formula; case; method; remark; reaction enthalpy at 298 K [eV]
reaction Ru(dmbd)(CO)3(g) + 15/2 O2(g) → Ru(s) + 9 CO2(g) + 5 H2(g); dmbd: 2,3-dimethylbutadiene; ωB97M-V with measured sublimation enthalpies; this method missed its lab check; -31.51